Calculated properties

[r²SCAN+rVV10] Cs2CuMnI3Cl3 in Fmm2: m_e* = 0.78 m_0
[r²SCAN+D3(BJ)] Mg2Al2Se3Te2 in P-3m1, nanosheet, 1 ML: m_e* = 0.27 m_0
[vdW-DF-cx] NaTaBr6 (sodium tantalum bromide) in C2/m, nanosheet, 1 ML (remark: doubtful): m_e* = 1.65 m_0
[r²SCAN+D3(BJ)] ordered InSe0.75S0.25 in Pm, nanosheet, layer count 2: m_e* = 0.19 m_0